First-principles data

## As1 Cs1 Ga1 H1 in P3m1, no. 156
r²SCAN results
remark: doubtful: two programs disagree under PBEsol
harmonic average of the effective mass of holes over crystal directions: 0.232 m0

## K2CaZrS4 in P2/m
r²SCAN results
harmonic average of the effective mass of holes over crystal directions: 0.617 m0

## MgCdZn2S4 in I-42m
r²SCAN results
harmonic average of the effective mass of holes over crystal directions: 0.487 m0
maximum phonon frequency at Γ (simulation cell): 371.9 1/cm

## Cs2CaCd2S4 in C2/m
r²SCAN results
harmonic average of the effective mass of holes over crystal directions: 0.940 m0